Calculated properties

[DFT-PBEsol] CaAuAs, (11-20) film, about 11 Å thick (on the ordered crystal's own axes): unit-cell parameter a = 4.095 Å, lattice parameter b = 7.502 Å, average nearest-neighbor distance ⟨dNN⟩ = 2.671 Å, thickness d from the bottommost to the topmost atom = 9.255 Å
[PBEsol+DMFT] calcium nickel oxide CaNi4O8 [R-3m, No. 166], S on the O site (site 1 of 2), 1 in 16: maximum long-time d-shell magnetic moment in the paramagnetic phase = 1.795 μB, largest instantaneous d-shell moment m_inst = 1.854 μB
[DFT-r2SCAN] intermetallic ZrAg5 [C2/m, No. 12]: unit-cell parameter a = 9.782 Å, lattice parameter b = 2.931 Å, lattice parameter c = 8.356 Å
[HSE06@PBE] 1T-tin disulfide, two-dimensional (2D) nanosheet, 3 layers: conduction band minimum below the vacuum level = 4.93 eV [experimental value: SnS2 (P-3m1): electron affinity 4.16 eV (single crystal, 300 K, slight surface contamination, possible band bending, XPS and IPES)]